Relaxed structures from a DFT study of Ti at the coincidence interface of Ru(0001) with β-Si3N4(0001)

They can include metastable forms and reference structures, such as a clean host or a free molecule. Learned potentials proposed many of the starting structures, and made any amorphous part.

A periodic cell (N96Ru149Si72Ti), relaxed in r2SCAN with the first 67 atoms held:
318
Lattice="13.5215 0 0 -6.7608 11.71 0 0 0 24.551" pbc="T T T"
Ru 2.24 0.791 0.638
Ru 4.955 5.45 0.638
Ru -3.128 5.488 0.618
Ru -0.438 5.472 0.638
Ru 6.314 7.772 0.618
Ru -3.189 10.163 0.618
Ru 4.944 0.763 0.735
Ru -0.457 0.888 0.662
Ru -1.814 3.144 0.735
Ru 6.22 3.066 0.662
Ru 9.002 3.11 0.68
Ru 7.588 5.405 0.707
Ru -1.715 7.775 0.707
Ru 0.995 7.759 0.662
Ru 3.627 7.806 0.735
Ru -0.434 10.147 0.68
Ru -5.877 10.243 0.707
Ru 4.95 10.166 0.68
Ru 7.614 0.785 0.839
Ru 10.392 0.82 0.839
Ru 3.578 3.05 0.823
Ru 0.849 3.183 0.823
Ru 2.329 5.48 0.823
Ru -4.508 7.808 0.788
Ru 2.273 10.108 0.839
N 11.282 1.07 21.818
N 2.063 1.39 21.819
N 6.953 1.432 21.818
N 4.525 4.998 21.819
N 0.169 5.326 21.819
N 8.827 5.316 21.804
N -2.257 8.893 21.804
N 2.044 9.211 21.818
N 6.948 9.215 21.804
Si 9.543 3.704 21.879
Si -1.563 5.524 21.944
Si 5.563 6.399 21.944
Si 5.194 9.401 21.879
Si -1.219 10.318 21.879
Si -4.003 11.5 21.944
N 4.497 0.027 22.009
Si 5.221 1.648 21.953
Si -1.186 2.462 21.953
N -2.228 3.9 22.009
Si 2.723 7.603 21.953
N 4.488 7.787 22.009
N 9.013 0.001 23.216
Si 10.805 0.17 23.215
Si 7.971 1.469 23.215
N 8.974 2.833 23.203
N 2.252 3.904 23.213
Si 8.375 6.158 23.232
N -4.508 7.808 23.184
Si -2.761 8.08 23.232
Si 7.904 9.185 23.232
Si 1.502 10.075 23.215
N -0.181 10.261 23.203
N 4.724 10.329 23.203
Si 1.597 2.174 23.281
Si 4.079 4.202 23.281
Si 1.082 5.337 23.281
N -0.166 2.264 23.372
N 4.882 2.631 23.372
N -2.109 6.414 23.38
N 6.606 6.427 23.38
N 2.041 6.818 23.372
N -4.501 10.583 23.38
Ru 10.341 3.92 2.735
Ru 4.985 8.604 2.735
Ru -1.802 10.901 2.736
Ru 0.915 1.543 2.778
Ru 3.598 1.51 2.807
Ru 6.29 1.57 2.787
Ru 11.736 1.579 2.787
Ru -0.492 3.94 2.807
Ru 2.254 3.905 2.819
Ru 4.968 3.926 2.779
Ru 7.651 3.89 2.761
Ru -1.827 6.237 2.845
Ru 0.879 6.246 2.779
Ru 9.012 6.206 2.76
Ru 3.657 6.265 2.808
Ru 6.315 6.272 2.844
Ru -3.118 8.607 2.759
Ru -0.429 8.589 2.762
Ru 2.259 8.568 2.785
Ru 7.63 8.613 2.76
Ru -4.486 10.916 2.845
Ru 6.301 10.948 2.761
Ru 8.995 1.584 2.863
Ru 0.896 10.903 2.862
Ru 3.635 10.941 2.861
Ru -0.454 0.785 4.925
Ru 2.251 0.781 4.908
Ru 4.962 0.776 4.934
Ru 7.646 0.78 4.931
Ru 10.371 0.796 4.93
Ru 0.887 3.117 4.923
Ru 3.618 3.116 4.926
Ru 6.31 3.12 4.926
Ru 9.014 3.145 4.921
Ru 11.71 3.121 4.934
Ru -0.451 5.47 4.907
Ru 2.253 5.481 4.926
Ru 4.961 5.464 4.91
Ru 7.664 5.458 4.899
Ru 10.358 5.456 4.915
Ru -4.508 7.807 4.927
Ru -1.8 7.814 4.897
Ru 0.904 7.807 4.926
Ru 3.607 7.817 4.934
Ru 6.303 7.819 4.914
Ru -3.144 10.148 4.914
Ru -0.469 10.142 4.923
Ru 2.263 10.136 4.931
Ru 4.974 10.137 4.921
Ru 7.654 10.151 4.899
Ru 2.255 3.907 7.046
Ru 9.024 6.26 7.034
Ru -3.167 8.589 7.035
Ru 7.672 8.58 7.034
Ru 0.903 1.572 7.091
Ru 3.612 1.585 7.093
Ru 6.316 1.586 7.088
Ru 9.022 1.566 7.085
Ru 11.74 1.552 7.087
Ru -0.432 3.891 7.094
Ru 4.955 3.901 7.089
Ru 7.674 3.902 7.069
Ru 10.376 3.885 7.069
Ru 0.911 6.246 7.089
Ru 3.588 6.242 7.092
Ru 6.325 6.245 7.074
Ru -1.801 6.26 7.074
Ru -0.451 8.6 7.066
Ru 2.236 8.582 7.087
Ru 4.94 8.595 7.071
Ru -4.513 10.926 7.075
Ru -1.789 10.948 7.069
Ru 0.9 10.936 7.082
Ru 3.607 10.928 7.084
Ru 6.304 10.927 7.065
Ru -3.144 5.462 9.14
Ru 7.714 5.456 9.149
Ru 6.302 7.802 9.142
Ru -1.817 7.855 9.146
Ru 7.628 10.114 9.146
Ru -3.155 10.161 9.141
Ru -0.429 0.752 9.245
Ru 2.249 0.8 9.161
Ru 7.667 0.796 9.214
Ru 10.377 0.774 9.214
Ru 4.968 0.859 9.209
Ru -1.742 3.08 9.207
Ru 9.02 3.109 9.209
Ru 6.329 3.159 9.246
Ru -0.431 5.463 9.162
Ru 4.948 5.455 9.161
Ru 0.865 7.808 9.245
Ru 3.537 7.779 9.208
Ru 2.242 10.148 9.213
Ru -0.44 10.162 9.205
Ru 4.943 10.157 9.207
Ru 0.905 3.094 9.264
Ru 3.634 3.142 9.265
Ru 2.226 5.481 9.264
Ti -4.507 7.808 9.325
Ru -1.857 6.29 11.115
Ru 6.383 6.277 11.115
Ru -4.518 10.859 11.115
Ru 10.501 3.897 11.223
Ru 4.886 8.484 11.224
Ru -1.855 11.048 11.223
Ru 11.724 1.422 11.289
Ru 9.044 1.51 11.264
Ru 6.434 1.639 11.289
Ru 2.255 3.905 11.261
Ru 7.686 3.993 11.321
Ru 9.064 6.134 11.328
Ru -0.534 8.572 11.311
Ru 7.54 8.612 11.331
Ru -3.073 8.686 11.329
Ru 2.132 8.659 11.289
Ru 3.549 10.939 11.261
Ru 6.376 10.872 11.315
Ru 0.934 10.98 11.259
Ru 0.974 1.509 11.358
Ru 3.571 1.658 11.381
Ru -0.344 3.901 11.383
Ru 4.975 3.995 11.354
Ru 0.824 6.22 11.356
Ru 3.546 6.168 11.377
N 2.1 1.385 13.222
N 4.515 5.03 13.222
N 0.149 5.298 13.221
N 11.315 1.21 13.323
N 6.817 1.391 13.323
Si 5.107 1.55 13.332
Si -1.212 2.611 13.33
Si 9.377 3.735 13.319
N 8.664 5.293 13.256
Si -1.587 5.591 13.288
Si 5.635 6.386 13.287
Si 2.866 7.553 13.331
N -2.162 8.765 13.26
N 2.151 9.114 13.323
N 7.012 9.364 13.26
Si 5.308 9.528 13.319
Si -1.165 10.157 13.32
Si -4.048 11.445 13.287
N 11.141 3.978 13.363
N 4.633 7.88 13.362
N -2.254 11.566 13.362
N 9.014 0.001 14.549
N 2.254 3.904 14.515
Si 10.766 0.254 14.627
Si 7.919 1.392 14.628
Si 1.569 2.294 14.618
Si 3.991 4.117 14.618
Si 1.201 5.302 14.618
N 9.013 7.806 14.606
Si 1.597 10.067 14.627
N -0.176 2.519 14.725
N 4.668 2.493 14.726
N 8.937 2.83 14.711
Si 8.276 6.209 14.66
N 2.268 6.7 14.725
Si -2.757 7.968 14.661
Si 8 9.243 14.661
N -0.159 10.229 14.71
N 4.743 10.363 14.71
N -2.046 6.388 14.754
N 6.553 6.385 14.754
N -4.508 10.649 14.754
N 4.519 0.004 16.116
N 11.269 1.056 16.114
N 2.023 1.433 16.099
N 6.973 1.426 16.115
Si 5.223 1.625 16.144
Si -1.205 2.472 16.143
Si 9.498 3.711 16.123
N 11.264 3.892 16.116
N 4.508 4.941 16.098
N 0.228 5.339 16.098
N 8.78 5.327 16.105
Si -1.534 5.506 16.149
Si 5.534 6.383 16.149
Si 2.742 7.616 16.144
N 4.498 7.817 16.115
N -2.244 8.845 16.106
N 2.039 9.231 16.114
N 6.983 9.249 16.106
Si 5.224 9.437 16.122
Si -1.202 10.274 16.123
Si -4.001 11.533 16.149
N 9.014 0.001 17.53
Si 10.771 0.195 17.539
Si 7.967 1.425 17.54
Si 1.538 2.288 17.539
N 2.253 3.904 17.522
Si 4.009 4.093 17.539
Si 1.211 5.331 17.539
Si 8.295 6.192 17.538
N -4.508 7.807 17.531
Si -2.749 7.993 17.538
Si 7.974 9.238 17.538
Si 1.542 10.092 17.539
N -0.22 2.459 17.582
N 4.741 2.486 17.582
N 8.997 2.865 17.558
N -2.015 6.38 17.582
N 6.531 6.363 17.582
N 2.238 6.769 17.582
N -0.219 10.264 17.558
N 4.742 10.294 17.558
N -4.518 10.68 17.583
N 4.505 0.004 19.032
N 11.286 1.036 18.982
N 2.017 1.424 18.984
N 6.981 1.452 18.982
Si 5.22 1.621 19.027
Si -1.208 2.476 19.027
Si 9.512 3.714 18.992
N -2.251 3.904 19.032
N 4.518 4.941 18.984
N 0.222 5.348 18.984
N 8.775 5.324 18.973
Si -1.538 5.519 19.025
Si 5.546 6.38 19.025
Si 2.746 7.616 19.027
N 4.505 7.805 19.031
N -2.238 8.843 18.974
N 2.013 9.225 18.982
N 6.982 9.256 18.974
Si 5.219 9.422 18.992
Si -1.212 10.286 18.992
Si -4.011 11.524 19.025
N 9.013 0.001 20.439
Si 10.776 0.182 20.408
Si 7.976 1.437 20.408
Si 1.538 2.287 20.418
N 9.018 2.866 20.421
N 2.252 3.905 20.442
Si 4.01 4.095 20.418
Si 1.209 5.332 20.419
Si 8.296 6.196 20.4
N -4.508 7.808 20.421
Si -2.753 7.992 20.4
Si 7.976 9.235 20.4
Si 1.528 10.094 20.408
N -0.23 10.282 20.421
N 4.731 10.275 20.421
N -0.217 2.463 20.471
N 4.736 2.487 20.471
N -2.03 6.382 20.468
N 6.539 6.375 20.468
N 2.239 6.763 20.471
N -4.512 10.667 20.468

A periodic cell (N96Ru150Si72Ti), relaxed in r2SCAN with the first 67 atoms held:
319
Lattice="13.5215 0 0 -6.7608 11.71 0 0 0 24.551" pbc="T T T"
Ru 2.24 0.791 0.638
Ru 4.955 5.45 0.638
Ru -3.128 5.488 0.618
Ru -0.438 5.472 0.638
Ru 6.314 7.772 0.618
Ru -3.189 10.163 0.618
Ru 4.944 0.763 0.735
Ru -0.457 0.888 0.662
Ru -1.814 3.144 0.735
Ru 6.22 3.066 0.662
Ru 9.002 3.11 0.68
Ru 7.588 5.405 0.707
Ru -1.715 7.775 0.707
Ru 0.995 7.759 0.662
Ru 3.627 7.806 0.735
Ru -0.434 10.147 0.68
Ru -5.877 10.243 0.707
Ru 4.95 10.166 0.68
Ru 7.614 0.785 0.839
Ru 10.392 0.82 0.839
Ru 3.578 3.05 0.823
Ru 0.849 3.183 0.823
Ru 2.329 5.48 0.823
Ru -4.508 7.808 0.788
Ru 2.273 10.108 0.839
N 11.282 1.07 21.818
N 2.063 1.39 21.819
N 6.953 1.432 21.818
N 4.525 4.998 21.819
N 0.169 5.326 21.819
N 8.827 5.316 21.804
N -2.257 8.893 21.804
N 2.044 9.211 21.818
N 6.948 9.215 21.804
Si 9.543 3.704 21.879
Si -1.563 5.524 21.944
Si 5.563 6.399 21.944
Si 5.194 9.401 21.879
Si -1.219 10.318 21.879
Si -4.003 11.5 21.944
N 4.497 0.027 22.009
Si 5.221 1.648 21.953
Si -1.186 2.462 21.953
N -2.228 3.9 22.009
Si 2.723 7.603 21.953
N 4.488 7.787 22.009
N 9.013 0.001 23.216
Si 10.805 0.17 23.215
Si 7.971 1.469 23.215
N 8.974 2.833 23.203
N 2.252 3.904 23.213
Si 8.375 6.158 23.232
N -4.508 7.808 23.184
Si -2.761 8.08 23.232
Si 7.904 9.185 23.232
Si 1.502 10.075 23.215
N -0.181 10.261 23.203
N 4.724 10.329 23.203
Si 1.597 2.174 23.281
Si 4.079 4.202 23.281
Si 1.082 5.337 23.281
N -0.166 2.264 23.372
N 4.882 2.631 23.372
N -2.109 6.414 23.38
N 6.606 6.427 23.38
N 2.041 6.818 23.372
N -4.501 10.583 23.38
Ru 10.34 3.921 2.734
Ru 4.984 8.602 2.735
Ru -1.805 10.9 2.735
Ru 0.914 1.541 2.776
Ru 3.594 1.506 2.803
Ru 6.288 1.569 2.784
Ru 11.736 1.577 2.784
Ru -0.494 3.939 2.804
Ru 2.252 3.904 2.818
Ru 4.968 3.925 2.779
Ru 7.647 3.889 2.76
Ru -1.827 6.236 2.841
Ru 0.877 6.244 2.776
Ru 9.011 6.202 2.753
Ru 3.658 6.263 2.802
Ru 6.312 6.269 2.839
Ru -3.118 8.608 2.756
Ru -0.433 8.588 2.76
Ru 2.258 8.566 2.783
Ru 7.626 8.613 2.754
Ru -4.488 10.915 2.842
Ru 6.301 10.947 2.761
Ru 8.993 1.582 2.859
Ru 0.892 10.901 2.859
Ru 3.633 10.938 2.858
Ru 2.247 0.775 4.907
Ru 4.958 0.769 4.934
Ru 7.642 0.776 4.926
Ru 10.37 0.79 4.924
Ru 13.067 0.78 4.921
Ru 0.884 3.114 4.921
Ru 3.613 3.113 4.919
Ru 6.306 3.119 4.921
Ru 9.013 3.143 4.916
Ru 11.706 3.119 4.926
Ru -0.456 5.468 4.906
Ru 2.25 5.479 4.919
Ru 4.961 5.462 4.908
Ru 7.662 5.456 4.905
Ru 10.352 5.453 4.914
Ru -1.805 7.815 4.901
Ru 0.898 7.806 4.917
Ru 3.608 7.816 4.928
Ru 6.303 7.819 4.909
Ru 9.01 7.806 4.903
Ru -3.146 10.143 4.921
Ru -0.476 10.139 4.92
Ru 2.259 10.135 4.925
Ru 4.972 10.133 4.919
Ru 7.649 10.146 4.904
Ru 2.251 3.9 7.042
Ru 9.018 6.261 7.037
Ru -3.177 8.58 7.046
Ru 7.672 8.572 7.047
Ru 9.017 1.549 7.063
Ru 11.738 1.546 7.079
Ru 0.897 1.563 7.086
Ru 3.603 1.576 7.085
Ru 6.306 1.574 7.074
Ru -0.438 3.888 7.083
Ru 4.944 3.898 7.083
Ru 7.663 3.895 7.052
Ru 10.381 3.891 7.058
Ru 0.896 6.247 7.074
Ru 3.589 6.238 7.074
Ru 6.306 6.245 7.065
Ru -1.808 6.253 7.072
Ru -0.46 8.593 7.059
Ru 2.228 8.58 7.075
Ru 4.944 8.585 7.07
Ru -4.517 10.923 7.08
Ru -1.801 10.942 7.074
Ru 0.893 10.93 7.076
Ru 3.605 10.921 7.074
Ru 6.303 10.922 7.062
Ru 9.041 3.097 9.138
Ru 7.711 5.456 9.116
Ru 10.337 5.464 9.142
Ru -1.834 7.86 9.149
Ru 13.09 0.744 9.244
Ru 2.244 0.801 9.159
Ru 7.658 0.787 9.202
Ru 10.375 0.761 9.198
Ru 4.952 0.851 9.208
Ru -1.744 3.079 9.196
Ru 3.619 3.129 9.244
Ru 6.312 3.152 9.214
Ru -0.441 5.454 9.151
Ru 2.218 5.473 9.217
Ru 4.94 5.452 9.16
Ru 0.85 7.805 9.237
Ru 3.543 7.786 9.182
Ru 6.326 7.807 9.152
Ru 9.004 7.794 9.248
Ru -3.161 10.13 9.155
Ru 4.948 10.148 9.201
Ru 7.62 10.092 9.156
Ru -0.45 10.152 9.201
Ru 2.234 10.151 9.191
Ru 0.897 3.091 9.252
Ru 6.367 6.243 11.138
Ru -1.853 6.276 11.105
Ru -4.521 10.882 11.117
Ru 9.035 1.508 11.229
Ru 2.259 3.927 11.241
Ru 7.703 3.92 11.223
Ru 10.487 3.906 11.21
Ru 3.516 6.248 11.235
Ru 4.898 8.473 11.211
Ru -1.872 11.038 11.225
Ru 0.918 10.973 11.245
Ru 11.711 1.423 11.277
Ru 6.417 1.627 11.28
Ru 0.841 6.216 11.342
Ru 9.01 6.159 11.321
Ru -3.12 8.633 11.312
Ru -0.554 8.57 11.313
Ru 7.595 8.592 11.318
Ru 2.131 8.658 11.267
Ru 3.542 10.931 11.254
Ru 6.378 10.868 11.318
Ru 0.957 1.514 11.357
Ru 3.539 1.673 11.405
Ru -0.345 3.909 11.366
Ru 4.921 4.005 11.408
N 2.123 1.399 13.228
N 0.172 5.312 13.224
N -2.127 8.777 13.229
N 6.994 9.35 13.247
N 11.288 1.248 13.331
Si 5.028 1.555 13.313
Si -1.184 2.607 13.309
Si 9.451 3.766 13.285
Si -1.554 5.616 13.274
Si 5.627 6.444 13.29
Si 2.835 7.549 13.302
N 2.15 9.122 13.321
Si 5.286 9.553 13.289
Si -1.123 10.169 13.296
Si -4.036 11.453 13.278
N 6.771 1.733 13.401
N 11.187 3.994 13.364
N 4.849 4.845 13.409
N 8.638 5.278 13.367
N 4.607 7.879 13.361
N -2.231 11.561 13.39
Ti 6.768 3.922 13.473
N 8.999 0.024 14.536
N 2.273 3.921 14.525
Si 10.768 0.269 14.615
Si 1.579 2.302 14.617
Si 1.21 5.313 14.618
N -4.482 7.854 14.604
Si -2.724 7.995 14.64
Si 7.996 9.274 14.645
Si 1.603 10.069 14.62
Si 7.912 1.391 14.657
N -0.164 2.522 14.721
N 8.826 2.923 14.693
Si 3.991 4.098 14.711
Si 8.338 6.274 14.716
N -2.039 6.403 14.744
N 2.292 6.696 14.722
N -0.146 10.266 14.71
N 4.736 10.373 14.703
N -4.514 10.671 14.749
N 4.668 2.487 14.773
N 6.585 6.338 14.772
N 4.517 0.001 16.132
N 11.256 1.069 16.109
N 2.032 1.446 16.101
N 6.971 1.427 16.136
Si -1.205 2.479 16.133
Si 9.493 3.746 16.137
N 11.257 3.899 16.102
N 0.232 5.345 16.096
N 8.8 5.363 16.147
Si -1.531 5.518 16.14
Si 2.756 7.62 16.137
N 4.515 7.82 16.112
N -2.225 8.854 16.097
N 2.049 9.237 16.11
N 6.987 9.255 16.095
Si 5.229 9.448 16.112
Si -1.194 10.284 16.122
Si -4.005 11.542 16.149
Si 5.216 1.608 16.18
N 4.519 4.946 16.154
Si 5.545 6.389 16.177
N 9.018 0.005 17.527
Si 10.774 0.2 17.537
Si 1.536 2.293 17.542
N 2.254 3.909 17.53
Si 1.213 5.339 17.54
N -4.502 7.824 17.532
Si -2.74 8.002 17.532
Si 7.975 9.249 17.535
Si 1.547 10.094 17.539
Si 7.973 1.426 17.558
N -0.223 2.464 17.576
N 4.741 2.486 17.605
N 8.991 2.877 17.555
Si 4.007 4.094 17.581
Si 8.303 6.214 17.574
N -2.012 6.386 17.576
N 6.54 6.373 17.603
N 2.244 6.775 17.576
N -0.213 10.271 17.557
N 4.747 10.3 17.551
N -4.521 10.69 17.58
N 4.507 0.004 19.035
N 11.286 1.04 18.979
N 2.016 1.427 18.984
N 6.983 1.453 18.991
Si 5.222 1.619 19.044
Si -1.208 2.479 19.025
Si 9.516 3.72 18.998
N -2.25 3.909 19.024
N 4.521 4.946 19.007
N 8.781 5.331 18.989
N 0.224 5.355 18.981
Si -1.535 5.525 19.023
Si 5.546 6.387 19.041
Si 2.747 7.619 19.027
N 4.505 7.81 19.029
N -2.233 8.845 18.97
N 2.016 9.228 18.98
N 6.983 9.26 18.969
Si 5.221 9.427 18.989
Si -1.209 10.288 18.993
Si -4.011 11.528 19.027
N 9.016 0.002 20.436
Si 10.778 0.183 20.409
Si 7.979 1.436 20.416
Si 1.537 2.287 20.422
N 9.02 2.866 20.419
N 2.251 3.905 20.442
Si 4.007 4.094 20.433
Si 1.208 5.334 20.421
Si 8.298 6.202 20.413
N -4.507 7.812 20.419
Si -2.751 7.995 20.4
Si 7.975 9.238 20.401
Si 1.53 10.095 20.411
N -0.228 10.283 20.421
N 4.733 10.277 20.418
N -0.218 2.465 20.467
N 4.733 2.487 20.477
N -2.029 6.384 20.465
N 6.543 6.381 20.474
N 2.239 6.765 20.468
N -4.513 10.669 20.465

A slab (N96Ru149Si72Ti), relaxed in r2SCAN with the first 67 atoms held:
318
Lattice="13.5215 0 0 -6.7608 11.71 0 0 0 35.77" pbc="T T F"
N 11.282 1.07 15.294
N 2.063 1.39 15.295
N 6.953 1.432 15.294
N 4.525 4.998 15.295
N 0.169 5.326 15.295
N 8.827 5.316 15.28
N -2.257 8.893 15.28
N 2.044 9.211 15.294
N 6.948 9.215 15.28
Si 5.221 1.648 15.429
Si -1.186 2.462 15.429
Si 9.543 3.704 15.356
Si -1.563 5.524 15.421
Si 5.563 6.399 15.421
Si 2.723 7.604 15.429
Si 5.194 9.401 15.356
Si -1.219 10.318 15.356
Si -4.003 11.5 15.421
N 4.496 0.027 15.486
N -2.228 3.9 15.486
N 4.488 7.787 15.486
N 9.013 0.001 16.692
Si 10.805 0.17 16.692
Si 7.971 1.469 16.692
N 8.974 2.833 16.679
N 2.252 3.904 16.69
Si 8.375 6.158 16.708
N -4.508 7.808 16.66
Si -2.761 8.08 16.708
Si 7.904 9.185 16.708
Si 1.502 10.075 16.692
N -0.181 10.261 16.679
N 4.724 10.329 16.679
Si 1.597 2.174 16.758
N -0.166 2.264 16.848
N 4.882 2.631 16.848
Si 4.079 4.202 16.758
Si 1.082 5.337 16.758
N 2.041 6.818 16.848
N -2.109 6.414 16.856
N 6.606 6.427 16.856
N -4.501 10.583 16.856
Ru -3.128 5.488 18.645
Ru 6.313 7.772 18.645
Ru -3.189 10.163 18.645
Ru 2.24 0.791 18.666
Ru -0.457 0.888 18.69
Ru 6.22 3.066 18.69
Ru 9.002 3.11 18.708
Ru 4.955 5.45 18.666
Ru 7.588 5.405 18.734
Ru -0.438 5.472 18.666
Ru -1.716 7.775 18.734
Ru 0.995 7.76 18.69
Ru -0.434 10.147 18.708
Ru -5.877 10.243 18.734
Ru 4.95 10.166 18.708
Ru 4.944 0.763 18.763
Ru 3.578 3.05 18.85
Ru -1.814 3.144 18.763
Ru 0.849 3.183 18.85
Ru 2.329 5.48 18.85
Ru -4.508 7.808 18.815
Ru 3.627 7.806 18.763
Ru 7.614 0.785 18.866
Ru 10.392 0.82 18.866
Ru 2.272 10.108 18.866
N 4.504 0.002 6.499
N -2.253 3.906 6.499
N 4.506 7.806 6.499
N 11.256 1.064 6.699
N 2.05 1.436 6.705
N 6.972 1.413 6.699
N 4.492 4.963 6.705
N 0.216 5.314 6.705
N 8.81 5.338 6.693
N -2.267 8.867 6.693
N 2.051 9.238 6.699
N 6.976 9.219 6.693
Si 2.809 0.046 6.944
Si 5.39 1.449 6.944
Si 12.079 2.415 6.944
Si 9.57 3.949 6.933
Si -1.367 5.352 6.944
Si 5.316 6.315 6.944
Si 2.81 7.849 6.944
Si 5.393 9.256 6.933
Si -1.444 10.219 6.933
Si 10.762 0.187 8.048
Si 7.978 1.423 8.048
Si 8.298 6.202 8.044
Si -2.76 7.992 8.044
Si 7.98 9.23 8.044
Si 1.539 10.103 8.048
N 9.013 0.001 8.076
Si 1.538 2.298 8.057
N 9.059 2.851 8.139
N 2.252 3.905 8.085
Si 4.001 4.089 8.057
Si 1.219 5.327 8.057
N -4.508 7.808 8.07
N 4.697 10.246 8.139
N -0.238 10.326 8.139
N 4.696 2.439 8.154
N -0.238 2.521 8.153
N -2.063 6.343 8.15
N 6.522 6.423 8.15
N 2.3 6.753 8.154
N -4.462 10.658 8.15
N 4.505 0.001 9.552
N 11.294 1.003 9.568
N 1.978 1.429 9.575
N 7.005 1.476 9.568
Si 5.248 1.623 9.622
Si -1.221 2.451 9.622
Si 9.491 3.737 9.605
N -2.255 3.905 9.552
N 4.534 4.905 9.575
N 8.739 5.332 9.562
N 0.246 5.38 9.575
Si -1.512 5.526 9.62
Si 5.539 6.354 9.62
Si 2.731 7.639 9.622
N 4.507 7.807 9.552
N -2.227 8.808 9.562
N 1.98 9.235 9.568
N 7.007 9.283 9.562
Si 5.249 9.43 9.605
Si -1.222 10.257 9.605
Si -4.03 11.544 9.62
N 9.013 0.001 11.018
Si 10.769 0.186 11.004
Si 7.976 1.429 11.004
Si 1.534 2.293 11.013
N -0.229 2.47 11.049
N 4.736 2.473 11.049
N 9.012 2.868 11.026
N 2.252 3.905 11.024
Si 4.007 4.088 11.013
Si 1.216 5.333 11.013
Si 8.294 6.198 10.998
N -2.024 6.376 11.046
N 6.531 6.372 11.046
N 2.251 6.771 11.049
N -4.508 7.808 11.004
Si -2.754 7.99 10.998
Si 7.979 9.236 10.998
Si 1.534 10.099 11.004
N -0.229 10.277 11.026
N 4.736 10.279 11.026
N -4.511 10.675 11.046
N 11.289 1.031 12.449
N 6.984 1.457 12.449
N 8.771 5.327 12.44
N -2.239 8.838 12.44
N 2.007 9.226 12.449
N 6.986 9.258 12.44
N 4.503 0.003 12.496
N 2.009 1.422 12.458
Si 5.223 1.619 12.5
Si -1.212 2.475 12.5
Si 9.512 3.72 12.466
N -2.251 3.906 12.496
N 4.524 4.935 12.458
N 0.224 5.357 12.458
Si -1.535 5.52 12.496
Si 5.546 6.377 12.496
Si 2.747 7.62 12.5
N 4.506 7.804 12.496
Si 5.224 9.419 12.466
Si -1.218 10.284 12.466
Si -4.014 11.527 12.496
N 9.013 0.001 13.916
Si 10.776 0.182 13.882
Si 7.975 1.437 13.882
Si 1.538 2.287 13.894
N -0.219 2.464 13.943
N 4.736 2.485 13.943
N 9.019 2.868 13.893
N 2.252 3.905 13.923
Si 4.011 4.094 13.894
Si 1.209 5.333 13.895
Si 8.296 6.196 13.872
N -2.031 6.381 13.939
N 6.539 6.376 13.939
N 2.241 6.765 13.943
N -4.508 7.808 13.895
Si -2.753 7.993 13.872
Si 7.975 9.235 13.872
Si 1.528 10.094 13.882
N -0.233 10.283 13.893
N 4.732 10.273 13.893
N -4.511 10.667 13.939
Ru 0.913 1.538 20.812
Ru 3.592 1.503 20.828
Ru 6.285 1.566 20.814
Ru 11.735 1.574 20.821
Ru -0.494 3.942 20.836
Ru 4.968 3.926 20.808
Ru 7.648 3.889 20.796
Ru 10.339 3.922 20.766
Ru 0.873 6.243 20.807
Ru 9.008 6.203 20.79
Ru 3.661 6.262 20.828
Ru -3.118 8.604 20.791
Ru -0.434 8.585 20.795
Ru 2.259 8.563 20.817
Ru 4.984 8.6 20.767
Ru 7.627 8.61 20.79
Ru -1.806 10.897 20.767
Ru 6.303 10.948 20.795
Ru 8.989 1.581 20.887
Ru 2.252 3.904 20.853
Ru -1.829 6.236 20.872
Ru 6.312 6.271 20.872
Ru -4.492 10.912 20.876
Ru 0.893 10.899 20.888
Ru 3.633 10.937 20.894
Ru 2.25 0.773 22.94
Ru 0.882 3.123 22.942
Ru 3.618 3.113 22.947
Ru -0.457 5.474 22.946
Ru 2.257 5.486 22.947
Ru 4.963 5.467 22.944
Ru 7.665 5.463 22.939
Ru 10.347 5.463 22.946
Ru -1.803 7.813 22.941
Ru 6.311 7.825 22.946
Ru -3.143 10.142 22.948
Ru 4.974 10.14 22.948
Ru 7.658 10.151 22.934
Ru 4.964 0.766 22.965
Ru 7.643 0.779 22.958
Ru 10.365 0.796 22.952
Ru 13.067 0.783 22.982
Ru 6.306 3.12 22.953
Ru 9.011 3.147 22.951
Ru 11.7 3.135 22.957
Ru -4.508 7.806 22.959
Ru 0.906 7.811 22.954
Ru 3.615 7.818 22.965
Ru -0.471 10.14 22.956
Ru 2.263 10.141 22.959
Ru 0.908 1.564 25.089
Ru 3.603 1.56 25.11
Ru 6.306 1.565 25.115
Ru 9.011 1.562 25.116
Ru 11.715 1.565 25.093
Ru -0.451 3.896 25.109
Ru 2.252 3.904 25.088
Ru 4.952 3.904 25.112
Ru 7.66 3.904 25.108
Ru 10.361 3.907 25.113
Ru -1.81 6.246 25.115
Ru 0.901 6.242 25.111
Ru 3.606 6.241 25.11
Ru 6.31 6.25 25.116
Ru 9.009 6.244 25.104
Ru -3.156 8.584 25.101
Ru -0.453 8.585 25.107
Ru 2.251 8.579 25.114
Ru 4.96 8.589 25.114
Ru 7.662 8.588 25.104
Ru -4.516 10.931 25.117
Ru -1.804 10.926 25.113
Ru 0.899 10.928 25.116
Ru 3.613 10.934 25.116
Ru 6.311 10.921 25.09
Ru 2.266 0.774 27.242
Ru 7.656 0.782 27.244
Ru 10.351 0.772 27.248
Ru 0.899 3.137 27.247
Ru 3.604 3.121 27.246
Ru 9.01 3.124 27.246
Ru -0.453 5.462 27.234
Ru 2.256 5.467 27.246
Ru 4.957 5.463 27.238
Ru 7.66 5.464 27.241
Ru 10.358 5.469 27.248
Ru -1.807 7.808 27.237
Ru 0.898 7.804 27.246
Ru 6.311 7.807 27.246
Ru -5.847 10.138 27.247
Ru -3.159 10.145 27.241
Ru -0.452 10.145 27.237
Ru 2.253 10.148 27.241
Ru 4.944 10.143 27.247
Ti -0.451 0.783 27.31
Ru 4.959 0.782 27.255
Ru -1.806 3.139 27.258
Ru 6.307 3.125 27.25
Ru 3.605 7.801 27.256
Ru 9.013 7.802 27.259
Ru 0.91 1.568 29.303
Ru 3.614 1.554 29.289
Ru 6.309 1.564 29.292
Ru 9.002 1.555 29.29
Ru 11.706 1.567 29.304
Ru -0.454 3.91 29.283
Ru 2.253 3.913 29.282
Ru 4.956 3.902 29.292
Ru 7.658 3.905 29.292
Ru 10.361 3.916 29.289
Ru 0.902 6.249 29.288
Ru 3.605 6.245 29.291
Ru 6.307 6.238 29.297
Ru 9.01 6.244 29.293
Ru -1.802 6.25 29.293
Ru -3.15 8.585 29.291
Ru -0.455 8.588 29.284
Ru 2.244 8.582 29.288
Ru 4.951 8.582 29.289
Ru 7.668 8.581 29.29
Ru -4.503 10.927 29.288
Ru -1.802 10.921 29.288
Ru 0.896 10.924 29.288
Ru 3.596 10.927 29.284
Ru 6.309 10.91 29.305
